Calculated properties

compound; case; theory; remark; d(Mo–C) at the transition state for the bond being cleaved [angstrom]; dTS(C-O), forming bond [angstrom]; Bader charge on the adsorbate in the transition state (net) [e]; zero-point vibrational energy correction to the forward reaction barrier [eV]
reaction MoH2Cp2* + O* → MoH2(Cp)* + cyclo[CH(O)CHCHCHCH]* on Mo(110) precovered with 6.8 O per nm²; in-plane cell area 1.75 nm²; rev-vdW-DF2; "the saddle has no imaginary mode on a rigid slab; the barrier may be too low, as DFT didn't follow the whole path; DFT didn't follow the whole path"; 2.55; 1.45; -1.72; -0.03